DFT results

diamond cubic Si, W_i defect, charge +1, spin 1/2, about C3v symmetry, nucleus: Si with 4 Si at 2.34 to 2.47 Å and 1 W at 2.44 Å, 2.44 Å from the atom with the most spin, mean of 3 alike
functional: PBEsol on HSE06 geometries
remark: sensitive to the k-mesh
net spin on the atom (in its Voronoi cell): 0.018 electrons